Calculations on monoclinic dysprosium iodide (C2/m, no. 12) with rev-vdW-DF2 (remark: 4f moments left out) yield a total magnetic moment per atom of 0.00 μB per atom.
With PBE, we obtain for cubic LaNaCs2H6 (Fm-3m, no. 225) a total magnetic moment per atom of 0.00 μB per atom.